Computed values

- triclinic CsRbFe2Br8 (#2): r²SCAN+U+rVV10 electron density of states mass 16 m_e, effective density of conduction states at 300 K 1.6e+21 per cm³, distance to the next conduction band of its spin 0.00 eV, hole mass 4.4 m_e, hole density of states mass 4.4 m_e, effective density of valence states at 300 K 2.3e+20 per cm³
- Cs2TiBr4Cl2 (C2/m): r²SCAN+rVV10 mean Bader basin volume (Cs) 36.4 Å³, mean Bader basin volume (Ti) 8.8 Å³, mean Bader basin volume (Br) 35.3 Å³, mean Bader basin volume (Cl) 30.7 Å³
- orthorhombic NdPS (#62): r2SCAN elastic constant (C44) 39.9 GPa, elastic constant (C55) 39.3 GPa, elastic constant (C66) 44.8 GPa
- monoclinic MgC2O4 (#14): r2SCAN electron density of states mass 3.4 m_e, effective density of conduction states at 300 K 1.6e+20 per cm³, distance to the next conduction band 0.58 eV, hole mass 2.3 m_e, hole density of states mass 2.3 m_e, effective density of valence states at 300 K 8.7e+19 per cm³
- triclinic C8H12N2O4 (#2): r2SCAN r2SCAN gap without the coupling 3.34 eV
- monoclinic Sr2IrZn2 (#12): r2SCAN reflectance (450 nm) 52 %, reflectance (550 nm) 54 %, reflectance (633 nm) 51 %, reflectance (650 nm) 50 %
- orthorhombic Rh5Al (#65): r2SCAN interband ε2 (3 eV) 15, interband ε2 (5 eV) 5.5
- monoclinic Pd8P2Te (#12): r2SCAN bulk modulus 143 GPa
- Ta2Ga3 (C2/m): r2SCAN mean Bader basin volume (Ta) 16.8 Å³, mean Bader basin volume (Ga) 15.9 Å³
- Tl2LaAcS4 (P2/m): r²SCAN+rVV10 energy of formation -1.7 eV/atom
- Pb2YTaO6 (C2/m): r2SCAN r2SCAN gap without the coupling 2.48 eV
- tetragonal SrNi2Ga2 (#129): r2SCAN states at the Fermi level per eV per atom of its element (Sr 4d) 0.40, states at the Fermi level per eV per atom of its element (Ni 3d) 0.64, states at the Fermi level per eV per atom of its element (Ga 4s) 0.061, states at the Fermi level per eV per atom of its element (Ga 4p) 0.48